Calculated properties

When O atom adsorption on the (111) surface of Ir (Fm-3m) (fcc-hollow adsorption of O midway between close-packed steps (type B, triangular microfacet), 3-fold coordinated by terrace Ir, O–O spacing 8.1 Å in the step direction, unreconstructed vicinal (332) with 12.5 Å terraces) is calculated with DFT (PBEsol) (remark: converged only to about 0.04 eV), the work function change relative to the clean surface is 0.06 eV.